When SrInAs (Pnma) is calculated with r2SCAN+SOC (remark: The undoped crystal's own electrons and holes change the coefficient by 10 μV/K or more up to 10²⁰ per cm³ at 300 K, up to 10²⁰ at 600 K and up to 10²⁰ at 900 K, and the second set's often at heavier doping and lower temperature too. Those values, of which some even have their sign reversed, hang on the overlap, and on giving electrons and holes the same relaxation time. r2SCAN can close a real gap. HSE06 gives these bands no gap), the thermoelectric power of the undoped crystal at 300 K with density-of-states scattering is 8 μV/K.